DFT results

We ran PET-MAD-S 1.6 (machine-learned potential) on TiTaNb2N4 [No. 156] (biaxially strained by -1.5% in the (0001) plane) and found that its E_strain is 10.10 meV/atom and its ⟨σ_∥⟩ (tension positive) is -10.78 GPa.
When ordered AlP0.5As0.5 [No. 160] (biaxially strained by -1.2% in the (0001) plane) is calculated with GFN1-xTB (tight binding), the E_strain is 2.927 meV/atom and the ⟨σ_∥⟩ (tension positive) is -1.856 GPa.
When TaNbO5 [P2/m] (+2.4% biaxial strain in the (001) plane, other dimensions held) is calculated with PBEsol, the E_strain is 2.353 meV/atom and the ⟨σ_∥⟩ (tension positive) is 1.161 GPa.
When a two-dimensional crystal of WSSe (uniaxial Δa/a_0 = +1.5% at fixed transverse dimensions, with a the shortest lattice vector) is calculated with GFN1-xTB (tight binding), the E_strain is 2.320 meV/atom and the σ_2D (uniaxial, tensile positive) is 1.587 N/m.
We ran EAM (force field) on CoAg [P-6m2] (-3.6% uniaxial strain along [11-20]) and found that its E_strain is 9.492 meV/atom and its uniaxial normal stress (compression negative) is -6.198 GPa.
When ordered ZnS0.875Se0.125 [No. 156] (+1% axial strain in the [0001] direction) is calculated with Stillinger-Weber (force field), the E_strain is 0.467 meV/atom and the uniaxial normal stress (compression negative) is 0.730 GPa.
We ran PBE on ordered ZnS0.6Se0.4 [No. 160] (under uniaxial strain of +2% in the [1-100] direction, other dimensions fixed) and found that its E_strain is 2.590 meV/atom and its uniaxial normal stress (compression negative) is 2.051 GPa.
We ran Tersoff (force field) on 10H-SiC [No. 156] (under uniaxial strain of +2% in the [1-100] direction, other dimensions fixed) and found that its E_strain is 6.023 meV/atom and its uniaxial normal stress (compression negative) is 9.710 GPa.
When SiO2 [No. 15] (biaxially strained by -1.5% in the (001) plane) is calculated with PBEsol, the E_strain is 1.581 meV/atom and the ⟨σ_∥⟩ (tension positive) is -1.321 GPa.
We ran Stillinger-Weber (force field) on CdHgZn2Te4 [No. 160] (biaxially strained by +2.25% in the (0001) plane) and found that its E_strain is 8.645 meV/atom and its ⟨σ_∥⟩ (tension positive) is 1.954 GPa.
We ran PET-OMat-S (machine-learned potential) on CoNiB [Ima2] (-1.6% biaxial strain in the (001) plane) and found that its E_strain is 5.405 meV/atom and its ⟨σ_∥⟩ (tension positive) is -6.326 GPa.
When ordered Ge0.5Si0.5O2 [No. 5] (biaxially strained by -3% in the (001) plane) is calculated with rigid-ion Morse (force field), the E_strain is 7.919 meV/atom and the ⟨σ_∥⟩ (tension positive) is -1.947 GPa.
We ran LDA on MoB-type WB (biaxially strained by -2% in the (001) plane) (remark: doubtful) and found that its E_strain is 16.77 meV/atom.
We ran PET-MAD-S 1.6 (machine-learned potential) on ordered Sn0.25Ge0.75Te [No. 12] (under uniaxial strain of +1.6% in the [001] direction, other dimensions fixed) and found that its E_strain is 1.623 meV/atom and its uniaxial normal stress (compression negative) is 1.121 GPa.
When Ga4Al2P5As [No. 8] (biaxially strained by +1% in the (001) plane) is calculated with GFN1-xTB (tight binding), the E_strain is 1.620 meV/atom and the ⟨σ_∥⟩ (tension positive) is 1.160 GPa.
We ran LDA on WGeSi [Cmcm] (+1.6% uniaxial strain along [100]) and found that its E_strain is 4.691 meV/atom and its uniaxial normal stress (compression negative) is 6.708 GPa.
We ran PET-OMAD-S+D3(BJ) (machine-learned potential) on HfAsI [No. 156] (biaxially strained by +1% in the (0001) plane) and found that its E_strain is 1.701 meV/atom and its ⟨σ_∥⟩ (tension positive) is 1.048 GPa.
When InAlPAs [No. 160] (biaxially strained by +1% in the (10-10) plane) is calculated with GFN1-xTB (tight binding), the E_strain is 1.320 meV/atom and the ⟨σ_∥⟩ (tension positive) is 0.881 GPa.
When WMoS2Se2 [No. 187] (biaxially strained by +1% in the (0001) plane) is calculated with PET-OMat-S+D3(BJ) (machine-learned potential), the E_strain is 2.821 meV/atom and the ⟨σ_∥⟩ (tension positive) is 2.393 GPa.
We ran PET-OMAD-S (machine-learned potential) on MoGeSi [No. 107] (+3% (001) biaxial strain, out-of-plane dimension fixed) and found that its E_strain is 32.43 meV/atom and its ⟨σ_∥⟩ (tension positive) is 11.54 GPa.
When HfZrO4 [Pmmn] (+3% uniaxial strain along [010]) is calculated with PET-OMAD-S (machine-learned potential), the E_strain is 7.222 meV/atom and the uniaxial normal stress (compression negative) is 7.078 GPa.
When WMo [Cmmm] (+1.6% biaxial strain in the (100) plane) is calculated with LDA (remark: doubtful), the E_strain is 13.02 meV/atom.
We ran r2SCAN on MoSiC2 [No. 115] (biaxially strained by +3% in the (001) plane) (remark: doubtful) and found that its E_strain is 18.47 meV/atom.
When cubic spinel ZnIn2O4 (+2% axial strain in the [111] direction) is calculated with PBE, the E_strain is 2.762 meV/atom and the uniaxial normal stress (compression negative) is 3.530 GPa.